Computed values

At the r2SCAN+rVV10 level, ordered GaAs0.8P0.2 (#115) shows a mean atomic volume of 22.0 Å³/atom.
According to DFT-r2SCAN, Cu4WO5 (#111) has a mean atomic volume of 12.8 Å³/atom.
At the DFT-r2SCAN level, Ba2NiGe2P5 (#1) shows a heat of formation of -0.65 eV/atom.
At the an optimally tuned hybrid (PBE-based) level, LuYMgSnO6 (#4) shows a tuned short-range exact-exchange mixing parameter of 27.1 % and a mean-square spread of the Wannier orbital chosen for optimal tuning of 1.15 Å².